ordered In0.125Ga0.625Al0.25Se (P3m1), Cl_Se defect (site 2 of 8), dopant: Cl, 12.5% by PBE+D3 => theoretical E_gap (HOMO-LUMO) 0.000 eV
1T-CrTe2 (P-3m1), 2D form, 2 ML by RPBE => magnetic moment per atom 0.83 μB per atom
Na2HPO4 (P21), Cl_O defect (site 4 of 4), on 1 of 16 sublattice sites by MS2 (remark: doubtful: it includes the strain energy of another functional's geometry) => substitutional energy 4.15 eV
CoAg (R-3m), (11-20)-oriented surface, thickness t = 4.1 Å by DFT-PBE => vacuum work function 4.35 eV